[DFT-PBEsol] Pd₂Sn₄Sb (R3̄m), neutral Sn-on-Sb antisite, 28-atom cell: near-Fermi-level density of states (DOS, window half-width ≈ 0.4 eV) = 0.450 states/eV per atom
[DFT (r2SCAN)] Hf₂Ta₂S₄TeSe₃, atomically thin sheet: near-Fermi-level density of states (DOS, window half-width ≈ 0.4 eV) = 0.366 states/eV per atom, alloy formation energy referenced to the corresponding HfTaS₂Se₂ and HfTaS₂Te₂ sheets = 0.995 meV/atom
[DFT-PBEsol] Mn₂Fe₄Ni (Imm2) (remark: doubtful: it relaxed to a cell whose proportions differ from the given one's by over 8%): near-Fermi-level density of states (DOS, window half-width ≈ 0.4 eV) = 1.254 states/eV per atom, spin polarisation in the vicinity of the Fermi level = -0.04 %, highest spin moment of any atom = 1.656 μ_B
[rSCAN] MoSn₂ (I4/mcm): near-Fermi-level density of states (DOS, window half-width ≈ 0.4 eV) = 0.447 states/eV per atom